{"formula": "first intermediate in the aqueous cleavage of the Si-H bond of SiH2(NH2)-H (a cluster model of hydrogen-rich nitride or polysilazane) by HF2⁻", "case": "3 further explicit waters, etchant at 1 mol/L, associative path; at this point: adduct", "xc": "ωB97M-V/SMD//B3LYP-D4", "Si-H Wiberg bond order (bond to the leaving group)": 0.91, "intrinsic atomic orbital charge on the central Si [e]": 1.02, "intrinsic atomic orbital charge on the leaving H [e]": -0.19, "Si-F Wiberg bond order (new bond)": 0.43}
{"formula": "transition state in the aqueous oxidation of the Si-H bond of SiH2(SiH3)-H (a cluster model of silicon) by peracetic acid", "case": "3 further explicit waters, etchant at 1 mol/L, one-step oxidation; at this point: Si-O forms, H-O forms, Si-H breaks, O-O breaks and H transfer", "xc": "ωB97M-V/SMD//B3LYP-D4", "Si-H Wiberg bond order (bond to the leaving group)": 0.65, "intrinsic atomic orbital charge on the central Si [e]": 0.61, "intrinsic atomic orbital charge on the leaving H [e]": -0.11, "Si-O Wiberg bond order (forming bond)": 0.44}